Within DD-RSH-CAM, a phosphorus atom occupying a nitrogen lattice site (P_N) in β-trisilicon tetranitride (Wyck. 6h, x/a = 0.33, y/b = 0.3, z/c = 0.25) is found to have a (4+/3+) charge transition level above the VBM of 0.15 eV, a (4+/3+) charge transition level below the CBM of 6.76 eV, a (3+/2+) charge transition level above the VBM of 0.38 eV, a (3+/2+) charge transition level below the CBM of 6.54 eV, a (2+/+) charge transition level above the VBM of 0.42 eV and a (2+/+) charge transition level below the CBM of 6.50 eV.
Within DFT-r2SCAN, Al on Zr's site next to a vacancy of O in monoclinic ZrO2 (P21/c) is found to have a (2+/+) charge transition level above the VBM of 0.06 eV, a (+/0) charge transition level above the VBM of 3.44 eV and a (0/-) charge transition level above the VBM of 3.81 eV.
Within DD-RSH-CAM, an indium atom occupying a cadmium lattice site (In_Cd) in CdZnSe₂ (P-4m2) is found to have a (+/0) charge transition level above the VBM of 2.37 eV and a (+/0) charge transition level below the CBM of 0.02 eV.
Within r2SCAN+rVV10 with HSE06 band edges, Zr on Sc's site in Na3NdSc2Te6 (C2/m) (remark: 4f levels left out) is found to have a (+/0) charge transition level above the VBM of 0.99 eV, a (+/0) charge transition level below the CBM of 0.53 eV, a (0/-) charge transition level above the VBM of 1.36 eV and a (0/-) charge transition level below the CBM of 0.16 eV.
Within r2SCAN+rVV10 with HSE06 band edges, C on As's site in CdInAsS (R3m) is found to have a (0/-) charge transition level above the VBM of 0.04 eV and a (0/-) charge transition level below the CBM of 0.88 eV.
Within DFT-HSE06, a titanium self-interstitial (Tiᵢ) in α-titanium nitride iodide (Pmmn) (remark: further charges may be stable) is found to have a (+/0) charge transition level above the VBM of 0.55 eV and a (+/0) charge transition level below the CBM of 0.00 eV.
A titanium self-interstitial (Tiᵢ) in Ruddlesden–Popper Sr₃Ti₂O₇ was studied in r2SCAN with HSE06 band edges (remark: further charges may be stable), where its (4+/3+) charge transition level above the VBM equals 3.42 eV, its (4+/3+) charge transition level below the CBM equals 0.02 eV, its (3+/2+) charge transition level above the VBM equals 3.43 eV, its (3+/2+) charge transition level below the CBM equals 0.01 eV, its (2+/+) charge transition level above the VBM equals 3.43 eV and its (2+/+) charge transition level below the CBM equals 0.00 eV.
An oxygen atom occupying a fluorine lattice site adjacent to a fluorine self-interstitial (O_F–Fᵢ) in CaF₂ (calcium difluoride) (Fm-3m) was studied in PBE0 (remark: O_F–F_i(+2) has rearranged away from the named sites; O_F–F_i(+1) has rearranged away from the named sites), where its (2+/+) charge transition level above the VBM equals 1.01 eV.